Simulation summary

orthorhombic TiSi2 (Fddd), Mn replacing Si, a < b < c by DFT-r2SCAN (remark: not checked against measurements) => ΔE_f relative to the most stable Mn site (Ti-rich limit set by E_f = 0 for a native defect) 0.00 eV, ΔE_f relative to the most stable Mn site (Si-rich limit set by E_f = 0 for a native defect) 4.52 eV, ΔE_f relative to the most stable Mn site (midpoint chemical potentials) 1.77 eV